Task: estimate the GGA-PBE result for Ge5Si7 (P3m1) (-0.5% biaxial strain in the (10-10) plane).
Answer: energy relative to the unstrained cell 0.624 meV/atom and mean in-plane stress, positive in tension -0.934 GPa

Q: What does GGA-PBEsol give for ilmenite-type LiNbO3 (R-3) (-1.2% biaxial strain in the (0001) plane)?
A: The energy relative to the unstrained cell is 3.216 meV/atom and the mean in-plane stress, positive in tension is -3.960 GPa.

Q: What does GFN1-xTB (tight binding) give for orthorhombic AlB7N8 (Cmm2, orthorhombic) (uniaxial strain ε = -1.5% along [100])?
A: The energy relative to the unstrained cell is 4.212 meV/atom and the uniaxial stress, positive in tension is -8.869 GPa.

Task: estimate the PET-OMAD-S (machine-learned potential) result for rhombohedral NaSn2As2 (R-3m, rhombohedral) (+1.5% biaxial strain in (0001), no Poisson relaxation).
Answer: energy relative to the unstrained cell 3.811 meV/atom and mean in-plane stress, positive in tension 1.549 GPa